DFT results

* N-doped Σ5 (210)[001] symmetric tilt grain boundary of bcc Mo, one solute atom per 0.89 nm²: PBEsol (remark: the same calculation in r2SCAN missed its lab check) segregation energy at the most stable site, relative to an interstitial site in bulk Mo (negative = favorable segregation) -2.21 eV